tetragonal Li$_2$CaCeF$_8$ (space group I$\bar{4}$, No. 82) by r2SCAN+rVV10 => enthalpy of formation -3.84 eV/atom
rhombohedral Ra$_3$SnS$_4$ (space group R3m, No. 160) by r2SCAN+rVV10 => enthalpy of formation -1.87 eV/atom